With r²SCAN, we obtain for rhombohedral SrLaBiZrO6 (space group R3) a K0 of 87 GPa. With GGA-PBEsol, we obtain for Bi substituting for Zr (next to 1 N and 3 O) in Zr8N2O3 (space group C2/m) (1 in 16) a mean density of states in a window of roughly ±0.4 eV centred on EF of 0.488 states/eV per atom. With GGA-PBEsol, we obtain for a (100)-oriented monoclinic Sc3Sb2Te surface (space group C2/m) (14.5 Å thick film) a mean density of states in a window of roughly ±0.2 eV centred on EF of 0.429 states/eV per atom. With optPBE-vdW, we obtain for tetragonal MgSc2Pt2 (space group P4/mbm) a mean density of states in a window of roughly ±0.4 eV centred on EF of 0.749 states/eV per atom. With GGA-PBEsol, we obtain for Mo substituting for Nb in TiTa6Nb2 (space group P-3m1) (1 in 8) a ΔE_sub of -0.27 eV. With HSE06+D3, we obtain for a 2D sheet of monoclinic indium sesquitelluride (In2Te3) (space group C2/m) (1-layer slab) a theoretical minimum vertical band gap of 1.533 eV. As measured, bulk In2Te3 (F-43m) has a smallest direct gap of 1.14 eV (298 K). With GGA-PBEsol, we obtain for monoclinic Pt5Ni (space group Pm) an a of 2.713 Å, a lattice parameter b of 4.564 Å, a lattice parameter c of 7.148 Å, a density of 19.76 g cm⁻³, an average nearest-neighbour interatomic distance of 2.654 Å and a Ni–neighbour distance averaged over the 12 closest atoms of 2.706 Å. With HSE, we obtain for orthorhombic NbSn (space group Cmcm) (remark: doubtful: it includes the strain energy of another functional's geometry) a formation enthalpy of -0.14 eV atom⁻¹. Calculations on the point defect Na_Li in monoclinic LiSr2SiO4F (space group P21/m) (1/4 substitution) with HSE yield a theoretical largest gap near EF of 6.505 eV and a theoretical energy gap between occupied and unoccupied states of 6.505 eV. Calculations on the neutral point defect V_Te (next to 2 Ti and 1 Zr) in a sheet of Zr2TiTe6 (simulation box of 27 atoms) with HSE yield a vacuum work function of 4.75 eV. With r²SCAN, we obtain for the (001) surface of PbO2 (space group Pnma) (14.1 Å film) (remark: doubtful: the cells may differ in a second way, such as a distortion that only some of them made, so their differences needn't come from the stated change) an EA of 7.89 eV. Calculations on orthorhombic Mg2Ir3Zn3 (space group Amm2) with GGA-PBEsol yield a formation enthalpy of -0.23 eV atom⁻¹. With rVV10, we obtain for a 2D sheet of trigonal PbZnSeTe (space group P3m1) (2 monolayers) (remark: doubtful) an EA of 5.11 eV. Calculations on a (010)-oriented orthorhombic Fe2HfSi2 surface (space group Pbcm) (13.9 Å thick film) with optB86b-vdW yield a mean density of states in a window of roughly ±0.2 eV centred on EF of 0.616 states/eV per atom, a spin polarization near the Fermi level of -4.19 % and a largest atomic spin magnetic moment of 1.277 Bohr magnetons. Calculations on a (100)-oriented orthorhombic InAl2NP2 surface (space group Imm2) (9.4 Å thick film) with HSE yield a theoretical minimum vertical band gap of 2.169 eV. Calculations on a neutral La-on-Ir antisite (site 3 of 3) in La2Ir4RhGe3 (space group P-4m2) (30-atom cell, from the pure elements) with r²SCAN+SOC yield an E_f of 1.68 eV. Calculations on a (100)-oriented tetragonal MgTaRh2 surface (space group I4/mmm) (6.3 Å thick film) with GGA-PBEsol yield a mean density of states in a window of roughly ±0.2 eV centred on EF of 0.934 states/eV per atom. With GGA-PBEsol, we obtain for a (11-20)-oriented rhombohedral Si4C3Sn surface (space group R3m) (8.3 Å thick film) a surface formation energy of 1.37 J/m². Calculations on a (001)-oriented tetragonal PdNi4Cu4 surface (space group I4/mmm) (7.1 Å thick film) with EAM (force field) yield a surface formation energy of 1.65 J/m². Calculations on a (010)-oriented orthorhombic Zn2HfO4 surface (space group Pbam) (4.8 Å thick film) with HSE yield an EA of 2.33 eV. Calculations on a (100)-oriented slab of SrPd4Si4 (around 8 Å in thickness, indices relative to the ordered structure's axes, outermost Pd exchanged for Pt) with GGA-PBEsol yield a mean density of states in a window of roughly ±0.2 eV centred on EF of 0.352 states/eV per atom. Calculations on the (100) surface of YScGa (space group Pnma) (7.6 Å film) with r²SCAN yield an EA of 3.83 eV. Calculations on a neutral H interstitial in ThIrSi3 (space group I4mm) (under -2% of biaxial strain in the (001) plane (on the ordered crystal's own axes), 25-atom cell, from the pure elements) with GGA-PBEsol yield an E_f of 0.79 eV. With r²SCAN, we obtain for a (010)-oriented orthorhombic VMo2 surface (space group Cmcm) (19.5 Å thick film) a surface formation energy of 3.09 J/m².